Calculated properties

* SrCaY2Au4Zn4 (C2/m): PBEsol (remark: without LO-TO splitting) top zone-centre optical mode 192 1/cm